Simulation summary

HSE06-D3(BJ)//r2SCAN+rVV10 gives the etch step (*Ge)2(*GeF)GeF + H2O(g) → (*Ge)2GeF(OH) + *GeHF (H2O breaking the Ge-Ge dimer bond) on F-terminated Ge(100)-(2×1) (one F per dimer atom) (1.28 nm² cell) (remark: r2SCAN+rVV10 missed its lab check on barriers) an activation barrier relative to the adsorbed reactants of 0.93 eV, an ETS (relative to separated reactants) of 0.30 eV and an energy barrier for the reverse reaction of 0.88 eV.

r²SCAN predicts that a Ga atom (bonded to 4 O and 1 H; to 4 O without the defect; 1.83 Å from the defect) at an O vacancy holding one H (charge -1; as H on metal; the missing O was bonded to 2 Ga and 1 Zn; nearest metals Ga at 1.4 Å, Zn at 1.9 Å, Ga at 2.3 Å, Ga at 3.0 Å and Zn at 3.4 Å) in glassy InGaZnO4 (remark: not checked against measurements; a learned potential made the glass; it may ionize in a larger cell; metals trap two of the electrons, and in HSE06 such forms are almost never as stable as charge +1; without the cell's charged background, about 0.2 eV higher per unit of positive charge; with the core hole its sign may differ) has a Ga 1s XPS binding energy shift (initial-state approximation) referenced to the mean of all Ga sites in the defect-free film of -0.18 eV and an initial-state contribution to the Ga 1s binding energy shift, referenced to the same atom with no defect present of -0.16 eV.